DFT results

crystal; system; theory; remark; Bader charge of the reacting Cu atom at the transition state [e]; Bader charge of the reacting Hf atom at the transition state [e]; Bader charge of the reacting C atom at the transition state [e]
clean Cu(111) surface; "reaction Hf(MeCp)2Me(OMe) → Hf(MeCp)2(OMe)* + Me* (Hf(MeCp)2Me(OMe) = methoxo(methyl)bis(methylcyclopentadienyl)hafnium) at a full inhibitor layer of 3-hexyne (bound by hexyne → C6H9* + ½ H2; 2.7 per nm²), 1.48 nm² supercell"; r2SCAN+rVV10; "an unconfirmed saddle; the inhibitors move aside, over an unknown barrier"; 0.35; 2.09; -0.30